First-principles data

hydroxylated (101) face of α-cristobalite SiO2 with 4.9 OH nm⁻² present as single silanols, band of the bend of OH bonded to Si (mixed with the symmetric Si-O stretch of OH bonded to Si; the 6th highest in wavenumber of 6 such; one mode per cell) at the reacting site before the step Si-O-H* + HfCl4 → Si-O-HfCl3* + HCl (earlier: SiCl4 binds at O-H and loses Cl as HCl, then H2O replaces the grafted group's Cl with OH, releasing HCl (three times)), in-plane cell area of 1.6 nm²
functional: r2SCAN+rVV10
remark: not checked against measurements
infrared intensity (per cell, field normal to the surface): 58 km/mol